Calculated properties

| Compound | System | Method | Quadrupole coupling eQVzz/h of ²⁷Al [MHz] | Field-gradient asymmetry η | Net spin on the atom (in its Voronoi cell) [electrons] | Net s spin on the atom (in its PAW sphere) [electrons] | Net p spin on the atom (in its PAW sphere) [electrons] | Net d spin on the atom (in its PAW sphere) [electrons] |
|---|---|---|---|---|---|---|---|---|
| wurtzite aluminium nitride | defect pair of an Y substitutional on Al and a Zn substitutional on Al (Y_Al–Zn_Al), charge +1, spin 1, about C1 symmetry, nucleus: Al with 4 N at 1.87 to 1.91 Å, 4.61 Å from the atom with the most spin | DFT-HSE06 | 5.09 | 0.35 | -0.004 | -0.003 | -0.004 | 0.003 |